Simulation summary

orthorhombic Cu<sub>2</sub>Au<sub>5</sub>Si (Cmcm, #63) by r²SCAN -> unscreened Drude plasma energy 4.92 eV, lowest unscreened intraband plasma energy over electric-field directions 4.78 eV, plasmonic quality factor −ε<sub>1</sub>/ε<sub>2</sub> at 633 nm 0.91, solar absorptance α<sub>s</sub> (opaque) 30 %, fraction of daylight transmitted by a 10-nm-thick film 29 %, spectral extent of optical hyperbolicity 0.00 eV